MACE-MPA-0+D3(BJ) (machine-learned potential) run on Ca2Bi2O4IBr in Pm finished: CaBiO2I–CaBiO2Br mixing energy (Cmcm endmembers as reference) = 6.284 meV atom⁻¹